Simulation summary

crystal, symmetry, experiment, functional, result
TiAl3-type HfGa3, -, -, r²SCAN, phonon-limited resistivity at 300 K along the best direction in r2SCAN 11.18 μΩ cm; ratio of the highest to the lowest resistivity by direction in r2SCAN 1.12; phonon-limited resistivity at 77 K by Ziman's formula in r2SCAN 1.98 μΩ cm; rise of the phonon-limited resistivity with temperature at 300 K in r2SCAN 0.355 % per K; Drude lifetime of the electrons at 300 K in r2SCAN 13.7 fs; plasma energy in r2SCAN 5.55 eV
rhombohedral Nd5Mg, R32, -, r²SCAN, phonon-limited resistivity at 300 K along the best direction in r2SCAN 145.51 μΩ cm
tetragonal LuCuAs2, P4/nmm, -, r²SCAN, phonon-limited resistivity at 300 K along the best direction in r2SCAN 15.66 μΩ cm
cubic ScHf6N8, Fm-3m, -, r²SCAN, phonon-limited resistivity at 300 K along the best direction in r2SCAN 16.48 μΩ cm
monoclinic HfZr5N4, C2/m, -, r²SCAN, phonon-limited resistivity at 300 K along the best direction in r2SCAN 33.05 μΩ cm; ratio of the highest to the lowest resistivity by direction in r2SCAN 3.19; phonon-limited resistivity at 77 K by Ziman's formula in r2SCAN 6.38 μΩ cm; rise of the phonon-limited resistivity with temperature at 300 K in r2SCAN 0.408 % per K; Drude lifetime of the electrons at 300 K in r2SCAN 7.7 fs; plasma energy in r2SCAN 3.43 eV
orthorhombic Ir2HfSi, Pnma, -, r²SCAN, phonon-limited resistivity at 300 K along the best direction in r2SCAN 69.87 μΩ cm; ratio of the highest to the lowest resistivity by direction in r2SCAN 1.40; phonon-limited resistivity at 77 K by Ziman's formula in r2SCAN 15.37 μΩ cm; rise of the phonon-limited resistivity with temperature at 300 K 0.354 % per K; Drude lifetime of the electrons at 300 K in r2SCAN 7.4 fs; plasma energy in r2SCAN 2.87 eV
hexagonal Li4MgGa, P6/mmm, -, r²SCAN, phonon-limited resistivity at 300 K along the best direction in r2SCAN 14.97 μΩ cm
Sr2Ni3Ge5, Ibam, -, r²SCAN, phonon-limited resistivity at 300 K along the best direction in r2SCAN 36.49 μΩ cm
HoPt4B, P6/mmm, -, r²SCAN, phonon-limited resistivity at 300 K along the best direction in r2SCAN 17.52 μΩ cm
monoclinic Ti4ON, P2/m, -, r²SCAN, phonon-limited resistivity at 300 K along the best direction in r2SCAN 25.47 μΩ cm; ratio of the highest to the lowest resistivity by direction in r2SCAN 2.94; phonon-limited resistivity at 77 K by Ziman's formula in r2SCAN 3.88 μΩ cm; rise of the phonon-limited resistivity with temperature at 300 K in r2SCAN 0.420 % per K; Drude lifetime of the electrons at 300 K in r2SCAN 11.4 fs; plasma energy in r2SCAN 3.13 eV
LiCa4In3, R-3m, -, r²SCAN, phonon-limited resistivity at 300 K along the best direction in r2SCAN 38.63 μΩ cm
Zr4AlN2, Cmcm, -, r²SCAN, phonon-limited resistivity at 300 K along the best direction in r2SCAN 21.98 μΩ cm
rhombohedral Ba12PtAu6, R-3, -, r²SCAN, phonon-limited resistivity at 300 K along the best direction in r2SCAN 140.42 μΩ cm
orthorhombic MgTi4N5, Immm, -, r²SCAN, phonon-limited resistivity at 300 K along the best direction in r2SCAN 27.77 μΩ cm
Ti5TaC6, C2/m, -, r²SCAN, phonon-limited resistivity at 300 K along the best direction in r2SCAN 13.06 μΩ cm
Rh (rhodium), -, "plasma energy = 4.16 eV (from infrared Drude fit, optical)", r²SCAN, phonon-limited resistivity at 300 K along the best direction in r2SCAN 4.58 μΩ cm; ratio of the highest to the lowest resistivity by direction in r2SCAN 1.00; phonon-limited resistivity at 77 K by Ziman's formula in r2SCAN 0.56 μΩ cm; rise of the phonon-limited resistivity with temperature at 300 K in r2SCAN 0.372 % per K; Drude lifetime of the electrons at 300 K in r2SCAN 10.0 fs; plasma energy in r2SCAN 10.32 eV